First-principles data

* Ga$_{3}$In$_{2}$As$_{4}$Sb (space group No. 22), mercury incorporated on the indium sublattice (HgIn), 1/6 substitution: LDA theoretical HOMO-LUMO gap 0.000 eV